First-principles data

| formula | symmetry | method | result | lab value |
|---|---|---|---|---|
| Sc$_{6}$Co$_{16}$Si$_{7}$ (scandium cobalt silicide) | Fm$\bar{3}$m | DFT (r2SCAN) | density 6.39 g/cm³; energy above competing phases -11 meV/atom; cohesive energy 5.09 eV/atom; states at Fermi level 0.67 per eV per atom | - |
| wurtzite zinc telluride | P6$_{3}$mc | r2SCAN+rVV10 | density 5.70 g/cm³; energy above competing phases 6 meV/atom; cohesive energy 2.62 eV/atom | ZnTe (F-43m): density = 5.64 g/cm³ (300 K); ZnTe (ZnS type, F-43m): cohesive energy = 109 kcal/mol, or 2.36 eV per atom (atomization enthalpy at 298 K, thermochemical cycle) |
| Rb-Ag-Bi compound Rb$_{3}$Ag$_{3}$Bi$_{2}$ | R$\bar{3}$m | r2SCAN+rVV10 | density 6.13 g/cm³; energy above competing phases 9 meV/atom; cohesive energy 2.44 eV/atom | - |
| InTi$_{4}$N$_{3}$ (indium titanium nitride) | P6$_{3}$/mmc | DFT (r2SCAN) | density 6.12 g/cm³; energy above competing phases -13 meV/atom; cohesive energy 6.02 eV/atom; states at Fermi level 0.23 per eV per atom | - |